DFT results

- LiLa2RuO6 (P21/c), (010) surface, 8.7 Å film: DFT-PBE (remark: not the ground state) magnetic moment per atom 0.30 Bohr magnetons per atom
- Mo2ReS3Se3 (#8): rev-vdW-DF2 density of states N(E) averaged over approximately E_F ± 0.2 eV 0.595 states/eV per atom
- W4Cr (R-3m), (0001) surface, 9.0 Å film: DFT-PBE vacuum work function 4.15 eV
- GaAl2Sb3 (P3m1), neutral Sb-on-Ga antisite, 24-atom cell, from the pure elements: DFT-PBE (remark: doubtful) defect formation energy 1.58 eV
- L10 PdAu(1 1 0) surface, thickness t = 12.0 Å: DFT-r2SCAN γ_surf 1.46 J/m2
- Pt3Au2Cu, (100)-oriented film, thickness ≈ 9 Å, indices referred to the ordered cell, Ni substituted for the outermost Au: DFT-PBE (remark: doubtful) density of states N(E) averaged over approximately E_F ± 0.2 eV 1.106 states/eV per atom
- zinc-blende MnN, S substituting for N, 1/16 substitution: MACE-MPA-0 (machine-learned potential) substitutional energy 0.18 eV
- GaTe, 2D form: DFT-HSE06 VBM depth below vacuum 5.39 eV
- Mo3S4Se2, Te substituting for S (site 4 of 4) in a sheet, 1/12 substitution: HSE06@PBE calculated largest energy gap near the Fermi level 2.414 eV, calculated E_gap (HOMO-LUMO) 2.414 eV
- Ga2ScAlP4 (#24): SCAN (remark: doubtful: it includes the strain energy of another functional's geometry) enthalpy of formation -0.66 eV/atom
- SnGe (#156), Pb substituting for Ge (site 1 of 3), 1/12 substitution: DFT-PBE density of states N(E) averaged over approximately E_F ± 0.4 eV 0.154 states/eV per atom
- ThCr2Si2-type LaCo2P2(1 0 1) surface (#139), thickness t = 10.6 Å: DFT-PBEsol average nearest-neighbor distance 2.321 Å, film thickness (nucleus to nucleus) 9.491 Å, smallest interatomic separation 2.114 Å
- Nb2WMo2(0 1 0) surface (#42), thickness t = 6.8 Å: DFT-PBE vacuum work function 4.67 eV
- Li4PtPdGa2 (#160), Ge substituting for Ga (next to 4 Li, 1 Pd and 3 Pt), 1/8 substitution: PET-MAD-S 1.6 (machine-learned potential) substitutional energy -0.01 eV
- beta′-MoO3 (P21/c), neutral O interstitial, 32-atom cell, Mo-rich: DFT-PBEsol defect formation energy 4.05 eV
- FeCo3 (#15): DFT-PBEsol unit cell dimension a 8.527 Å, b-axis lattice constant 4.925 Å, c-axis length 4.282 Å, mass per unit volume 9.120 g/cm^3, average nearest-neighbor distance 2.433 Å, β (conventional cell) 109.6 deg